DFT results

We ran PBEsol on rocksalt strontium telluride (Fm-3m) and found that its mean electronic relative permittivity is 6.235, its long-wavelength refractive index (mean over directions) is 2.497 and its birefringence (extraordinary less ordinary index) is 0.000. As measured, it has a refractive index of 2.408 (at 589 nm).
We ran PBEsol on rocksalt cesium hydride and found that its mean electronic relative permittivity is 3.294, its long-wavelength refractive index (mean over directions) is 1.815 and its birefringence (extraordinary less ordinary index) is 0.000. As measured, CsH (Fm-3m) has a refractive index of 1.28 (at 589 nm).
When cubic perovskite calcium zirconate is calculated with PBE, the mean electronic relative permittivity is 4.642, the long-wavelength refractive index (mean over directions) is 2.155 and the birefringence (extraordinary less ordinary index) is 0.000. In the lab, CaZrO3 (orthorhombic perovskite, Pnma) shows a refractive index of 2.05 (at 589 nm, least principal value).
We ran PBE on LiCuHgI4 (P222) (remark: doubtful) and found that its mean electronic relative permittivity is 5.763 and its long-wavelength refractive index (mean over directions) is 2.401.
When NaCl-type sodium iodide is calculated with r2SCAN, the mean electronic relative permittivity is 3.161, the long-wavelength refractive index (mean over directions) is 1.778 and the birefringence (extraordinary less ordinary index) is 0.000. In experiments on it, the electronic permittivity is 3 (rock-salt) and the refractive index is 1.775 (NaCl type, at 589 nm, 291 K).
We ran PBEsol on hafnium silicate (HfSiO4) (Cmmm) and found that its mean electronic relative permittivity is 4.319 and its long-wavelength refractive index (mean over directions) is 2.078. In the lab, HfSiO4 (phase not stated) shows an electronic permittivity of 3.8.
We ran PBEsol on GaInO3 (R-3) and found that its mean electronic relative permittivity is 4.777 and its long-wavelength refractive index (mean over directions) is 2.186.
We ran PBE on Pd2TeSe3 (P21) (remark: doubtful) and found that its mean electronic relative permittivity is 14.30 and its long-wavelength refractive index (mean over directions) is 3.782.
When Zn2CdHgS4 (P-42m) is calculated with PBE (remark: doubtful), the mean electronic relative permittivity is 7.238 and the long-wavelength refractive index (mean over directions) is 2.690.
We ran PBEsol on ordered Mg0.5Zn0.5Al2Se4 (F-43m) and found that its mean electronic relative permittivity is 7.660, its long-wavelength refractive index (mean over directions) is 2.768 and its birefringence (extraordinary less ordinary index) is 0.000.
When corundum-type lutetium sulfide is calculated with r²SCAN+D3(BJ), the mean electronic relative permittivity is 5.792, the long-wavelength refractive index (mean over directions) is 2.407 and the birefringence (extraordinary less ordinary index) is -0.015.
We ran PBE on AlIn3O6 (R3) and found that its mean electronic relative permittivity is 4.664 and its long-wavelength refractive index (mean over directions) is 2.160.
When hexagonal yttria (P-3m1) is calculated with r2SCAN, the mean electronic relative permittivity is 4.112, the long-wavelength refractive index (mean over directions) is 2.028 and the birefringence (extraordinary less ordinary index) is -0.050. In the lab, Y2O3 (Ia-3) shows an electronic permittivity of 3.72 (square of refractive index) and a refractive index of 1.9 (infrared material).
When K2BrCl (P4/mmm) is calculated with LDA, the mean electronic relative permittivity is 2.538, the long-wavelength refractive index (mean over directions) is 1.593 and the birefringence (extraordinary less ordinary index) is -0.003.
We ran PBEsol on Mg2CdZnS4 (Pm) and found that its mean electronic relative permittivity is 4.997 and its long-wavelength refractive index (mean over directions) is 2.235.
When wurtzite MgS (P63mc) is calculated with PBEsol, the mean electronic relative permittivity is 4.114, the long-wavelength refractive index (mean over directions) is 2.028 and the birefringence (extraordinary less ordinary index) is 0.029. When MgS (Fm-3m) is measured, the refractive index is 2.268 (at 589 nm, 298 K). When MgS (rock-salt, Fm-3m) is measured, the electronic permittivity is 5.11.
We ran r2SCAN on M-yttrium tantalate and found that its mean electronic relative permittivity is 4.288 and its long-wavelength refractive index (mean over directions) is 2.071.
When lithium phosphide (Li3P) (P6/mmm) is calculated with PBEsol, the mean electronic relative permittivity is 5.317 and the long-wavelength refractive index (mean over directions) is 2.306.
We ran PBEsol on fluorite-type barium chloride and found that its mean electronic relative permittivity is 3.046, its long-wavelength refractive index (mean over directions) is 1.745 and its birefringence (extraordinary less ordinary index) is 0.000. When BaCl2 (monoclinic) is measured, the refractive index is 1.736 (at 589 nm).
We ran PBEsol on wolframite-type scandium tantalate and found that its mean electronic relative permittivity is 5.145 and its long-wavelength refractive index (mean over directions) is 2.268.
We ran r²SCAN+D3(BJ) on ordered Si2.5Ge0.5N4 (I-4) and found that its mean electronic relative permittivity is 4.530.
When Ca2OsH6 (Fm-3m) is calculated with PW91, the mean electronic relative permittivity is 4.589, the long-wavelength refractive index (mean over directions) is 2.142 and the birefringence (extraordinary less ordinary index) is 0.000.
When B1 sodium bromide is calculated with PBE+D3(BJ), the mean electronic relative permittivity is 2.919, the long-wavelength refractive index (mean over directions) is 1.708 and the birefringence (extraordinary less ordinary index) is 0.000. When it is measured, the electronic permittivity is 2.6 (table mostly at 300 K) and the refractive index is 1.609 (at 5000 nm).
We ran BLYP on hafnium germanate (HfGeO4) (Cmmm) and found that its mean electronic relative permittivity is 4.609 and its long-wavelength refractive index (mean over directions) is 2.147.
When KLiSnN2 (P-4m2) is calculated with PBEsol (remark: doubtful), the mean electronic relative permittivity is 6.140 and the long-wavelength refractive index (mean over directions) is 2.478.
We ran PBEsol on ordered Zr0.5Ti0.5O2 (I-4m2) and found that its mean electronic relative permittivity is 5.606.
We ran PBEsol on KLi3PbO4 (P-1) and found that its mean electronic relative permittivity is 3.918 and its long-wavelength refractive index (mean over directions) is 1.979.
We ran PBEsol on YLuO3 (R3c) and found that its mean electronic relative permittivity is 4.168, its long-wavelength refractive index (mean over directions) is 2.042 and its birefringence (extraordinary less ordinary index) is -0.054.
We ran PBEsol+D3(BJ)-ATM on ordered Al0.25Ga0.75N (P-43m) and found that its mean electronic relative permittivity is 5.506.
We ran r2SCAN on paraelectric cesium dihydrogen phosphate and found that its mean electronic relative permittivity is 2.337 and its long-wavelength refractive index (mean over directions) is 1.529. Experiment gives it a refractive index of 1.524 (at 589 nm, greatest principal value, optical microscopy).
We ran PBE on ordered Al0.75Ga0.25N (P-43m) and found that its mean electronic relative permittivity is 4.911.
When Li3AlGa2O6 (C2/m) is calculated with PBEsol, the mean electronic relative permittivity is 3.527 and the long-wavelength refractive index (mean over directions) is 1.878.